Simulation summary

| Formula | Space group | Case | Functional | Remark | Result |
|---|---|---|---|---|---|
| VO<sub>2</sub>F | C2/m | window: 120 400 | DFT-r2SCAN | - | dominant Raman peak position (120–400 cm⁻¹ window) 140 cm⁻¹; Raman scattering efficiency of the strongest peak in the 120–400 cm⁻¹ range 455.9 10⁻⁹ per cm and steradian; combined scattering efficiency of all Raman peaks from 120 to 400 cm⁻¹ (longitudinal optical phonons omitted) 1453.5 10⁻⁹ per cm and steradian; integrated intensity of the strongest Raman peak between 120 and 400 cm⁻¹ relative to the total above 50 cm⁻¹ (LO modes excluded) 19 %; frequency of the highest optical mode at q = 0 neglecting LO–TO splitting 1127 cm⁻¹ |
| BaH<sub>2</sub>SeI<sub>2</sub> | Pnma | window: 120 400 | DFT-r2SCAN | - | dominant Raman peak position (120–400 cm⁻¹ window) 215 cm⁻¹; Raman scattering efficiency of the strongest peak in the 120–400 cm⁻¹ range 333.3 10⁻⁹ per cm and steradian; combined scattering efficiency of all Raman peaks from 120 to 400 cm⁻¹ (longitudinal optical phonons omitted) 575.7 10⁻⁹ per cm and steradian; peak area of the strongest Raman mode in the 120–400 cm⁻¹ region normalized to the area of the entire spectrum 13 %; frequency of the highest optical mode at q = 0 neglecting LO–TO splitting 2370 cm⁻¹ |
| TlSbF<sub>6</sub> | R-3 | - | r2SCAN+rVV10 | with a line 86% as strong at 265 cm⁻¹ | dominant Raman peak position (120–400 cm⁻¹ window) 284 cm⁻¹ |
| VBaO<sub>3</sub>F | Pnma | - | DFT-r2SCAN | with a line 83% as strong at 272 cm⁻¹ | dominant Raman peak position (120–400 cm⁻¹ window) 140 cm⁻¹ |
| Mo<sub>4</sub>La<sub>2</sub>PbO<sub>16</sub> | C2 | window: 120 400 | DFT-r2SCAN | - | dominant Raman peak position (120–400 cm⁻¹ window) 318 cm⁻¹; Raman scattering efficiency of the strongest peak in the 120–400 cm⁻¹ range 200.0 10⁻⁹ per cm and steradian; combined scattering efficiency of all Raman peaks from 120 to 400 cm⁻¹ (longitudinal optical phonons omitted) 827.0 10⁻⁹ per cm and steradian; peak area of the strongest Raman mode in the 120–400 cm⁻¹ region normalized to the area of the entire spectrum 11 %; frequency of the highest optical mode at q = 0 neglecting LO–TO splitting 917 cm⁻¹ |
| CsInSe<sub>2</sub>O<sub>6</sub> | R-3m | - | r2SCAN+rVV10 | with a line 89% as strong at 147 cm⁻¹ | dominant Raman peak position (120–400 cm⁻¹ window) 381 cm⁻¹ |
| TiNaCsO<sub>3</sub> | Cmcm | window: 120 400 | DFT-r2SCAN | - | dominant Raman peak position (120–400 cm⁻¹ window) 276 cm⁻¹; Raman scattering efficiency of the strongest peak in the 120–400 cm⁻¹ range 56.1 10⁻⁹ per cm and steradian; combined scattering efficiency of all Raman peaks from 120 to 400 cm⁻¹ (longitudinal optical phonons omitted) 192.9 10⁻⁹ per cm and steradian; peak area of the strongest Raman mode in the 120–400 cm⁻¹ region normalized to the area of the entire spectrum 15 %; frequency of the highest optical mode at q = 0 neglecting LO–TO splitting 806 cm⁻¹ |
| Al<sub>2</sub>PbI<sub>8</sub> | P2/c | window: 120 400 | r2SCAN+rVV10 | - | dominant Raman peak position (120–400 cm⁻¹ window) 144 cm⁻¹; Raman scattering efficiency of the strongest peak in the 120–400 cm⁻¹ range 495.5 10⁻⁹ per cm and steradian; combined scattering efficiency of all Raman peaks from 120 to 400 cm⁻¹ (longitudinal optical phonons omitted) 613.8 10⁻⁹ per cm and steradian; peak area of the strongest Raman mode in the 120–400 cm⁻¹ region normalized to the area of the entire spectrum 27 %; frequency of the highest optical mode at q = 0 neglecting LO–TO splitting 365 cm⁻¹ |
| PbBa<sub>7</sub>Cl<sub>16</sub> | Fm-3m | window: 120 400 | DFT-PBEsol | - | dominant Raman peak position (120–400 cm⁻¹ window) 165 cm⁻¹; Raman scattering efficiency of the strongest peak in the 120–400 cm⁻¹ range 281.5 10⁻⁹ per cm and steradian; combined scattering efficiency of all Raman peaks from 120 to 400 cm⁻¹ (longitudinal optical phonons omitted) 308.4 10⁻⁹ per cm and steradian; peak area of the strongest Raman mode in the 120–400 cm⁻¹ region normalized to the area of the entire spectrum 88 %; frequency of the highest optical mode at q = 0 neglecting LO–TO splitting 192 cm⁻¹ |
| PbLiCl<sub>3</sub> | Cmcm | window: 120 400 | DFT-PBEsol | - | dominant Raman peak position (120–400 cm⁻¹ window) 196 cm⁻¹; Raman scattering efficiency of the strongest peak in the 120–400 cm⁻¹ range 402.6 10⁻⁹ per cm and steradian; combined scattering efficiency of all Raman peaks from 120 to 400 cm⁻¹ (longitudinal optical phonons omitted) 783.1 10⁻⁹ per cm and steradian; integrated intensity of the strongest Raman peak between 120 and 400 cm⁻¹ relative to the total above 50 cm⁻¹ (LO modes excluded) 43 %; frequency of the highest optical mode at q = 0 neglecting LO–TO splitting 360 cm⁻¹ |
| Na4ZrTi4O12 | P-3 | - | DFT-r2SCAN | with a line 100% as strong at 356 cm⁻¹ | dominant Raman peak position (120–400 cm⁻¹ window) 300 cm⁻¹ |
| Ti<sub>2</sub>LaO<sub>5</sub>F | P1 | window: 120 400 | DFT-PBEsol | - | dominant Raman peak position (120–400 cm⁻¹ window) 142 cm⁻¹; Raman scattering efficiency of the strongest peak in the 120–400 cm⁻¹ range 1068.1 10⁻⁹ per cm and steradian; combined scattering efficiency of all Raman peaks from 120 to 400 cm⁻¹ (longitudinal optical phonons omitted) 3123.5 10⁻⁹ per cm and steradian; peak area of the strongest Raman mode in the 120–400 cm⁻¹ region normalized to the area of the entire spectrum 25 %; frequency of the highest optical mode at q = 0 neglecting LO–TO splitting 762 cm⁻¹ |
| CsGaF3 | P-3m1 | - | DFT-r2SCAN | with a line 86% as strong at 293 cm⁻¹ | dominant Raman peak position (120–400 cm⁻¹ window) 141 cm⁻¹ |